We ran r2SCAN+rVV10 on a •N≡Si2Ga center near the Si3N4 interface with polar Al0.25Ga0.75N surfaces (1.5 Å into the amorphous Si3N4 from interface 1, the metal face, (0001), of Al0.25Ga0.75N against Si3N4, total charge 0, reaction: N-H + H′2 → N-H′ + HH′) (remark: one path at one site in one model; not checked against measurements) and found that its energy of the initial state relative to the neutral passivated site alone and H2 in the gas is 0.67 eV, its energy of the transition state relative to the neutral passivated site alone and H2 in the gas is 2.15 eV and its energy of the final state relative to the neutral passivated site alone and H2 in the gas is 0.67 eV. When an N dangling bond (backed by two Si) near the interface of Si3N4 on the polar faces of GaN (2.7 Å into the amorphous Si3N4 from interface 1, the Ga face, (0001), of GaN against Si3N4, total charge 0, reaction: N-H + H′2 → N-H′ + HH′) is calculated with HISS (remark: one path at one site in one model; only one step of a longer route, starting from an intermediate; not checked against measurements), the energy of the initial state relative to the neutral passivated site alone and H2 in the gas is 0.91 eV.